Simulation summary

| Formula | Case | Theory | Remark | Result |
|---|---|---|---|---|
| otherwise uncovered germanium (001) surface with 2×1 periodicity | reaction SiH2Cl* → SiH2* + Cl* (decomposition of an adsorbed fragment; the group's Cl moves to a surface Ge atom that is three or more bonds from its site, and its Si atom bonds to a surface Ge atom that is two bonds from its site) at the two atoms of one dimer (Ge-SiH2Cl and Ge-Cl), 2.56 nm² cell | r²SCAN+rVV10 | other bonds change too | R(Cl-Ge) in the transition-state geometry, new bond 2.44 Å; R(Si-Ge) in the transition-state geometry, new bond 2.91 Å; d(Si–Cl) at the TS (bond cleaved) 2.54 Å; lower bound on the TS imaginary frequency 191 cm^-1 |
| Ge-terminated Si(001)-(2×1), clean apart from the reaction site, with Ge as the top atomic layer | reaction BCl* → B* + Cl* (decomposition of an adsorbed fragment; the group's Cl moves to a surface Ge atom that is three or more bonds from its site) bridging neighbouring atoms of two dimers in one row (Ge and Ge), 2.36 nm² cell | r²SCAN+rVV10 | the surface rearranged as it relaxed | R(Cl-Ge) in the transition-state geometry, new bond 2.41 Å; d(B–Cl) at the TS (bond cleaved) 2.62 Å; lower bound on the TS imaginary frequency 166 cm^-1 |